* Ti7NbV16O32 (I-42m): r²SCAN+U density 4.67 g/cm³, energy above competing phases 19 meV/atom
* SrZrGe2O7 (P21/c, #14): r²SCAN+rVV10 density 4.69 g/cm³, energy above competing phases 32 meV/atom, cohesive energy 5.98 eV/atom
* lanthanum bismuth oxide (La4Bi2O9) (P1, #1), start: r²SCAN: GW (G0W0@r²SCAN) computed band gap 4.2 eV
* La-Pd-Ga compound LaPd2Ga3 (P6/mmm, #191): DFT (PBEsol) net magnetic moment 0.0 μB per atom
* strontium magnesium gallium nitride (SrMg2Ga2N4) (P4/m, #83): DFT (r2SCAN) net magnetic moment 0.0 μB per atom
* titanium tin oxide (TiSn2O6) (P42/mnm, #136): the study of doping limits (r²SCAN+rVV10, against HSE06's band edges) n-type doping limit below the conduction-band bottom -0.59 eV, p-type doping limit above the valence-band top 0.97 eV
* rubidium gadolinium bromide (Rb3GdBr6) (C2/c, #15): r²SCAN+U ΔSCF, scaled to measurement estimated energy of Ce³⁺'s lowest 4f-5d absorption 3.42 eV
* silver zinc indium sulfide (Ag2ZnIn2S5) (Cm, #8), Co_i: the study of a defect (r²SCAN, against HSE06's band edges) defect's formation energy in mid-gap, under the growth that favours it 1.53 eV, interstitial's formation energy in mid-gap, from its element 1.19 eV
* BiInTeO6 (P-31c), neutral O vacancy, O-rich: DFT (r2SCAN) formation energy 2.8 eV
* calcium copper oxide (CaCu6O8) (Fm-3m, #225), O_i: DFT (r2SCAN) binding energy of one added O atom -0.86 eV, volume that one added O atom takes up -2.8 Å³, change of the cell's net moment with one O atom added -1.88 μB, size of the change of volume on adding one O atom 2.85 Å³
* CaIrIn2 (Cmcm), (010) surface: DFT (r2SCAN) surface energy 0.8 J/m²
* Co24CS32 (R-3m, #166), nonmagnetic calculation: DFT (r2SCAN) formation energy -0.4 eV per atom
* GaP (gallium monophosphide), V_Ga^{0}: DFT (r2SCAN) change of the net moment by a vacancy 1.95 μB
* zirconium sulfide (Zr3S4) (C2/m, #12), (001) surface: the study of adsorption in HSE06+D4 (starting from r²SCAN's structures) adsorption energy of H by HSE06+D4 0.32 eV
* lithium gadolinium arsenide (Li3GdAs2) (P-3m1, #164): DFT (r2SCAN) volume 18 Å³ per atom
* HgGa4As4Se (R3m, #160): r²SCAN+rVV10 density 6.04 g/cm³, energy above competing phases 17 meV/atom, cohesive energy 3.17 eV/atom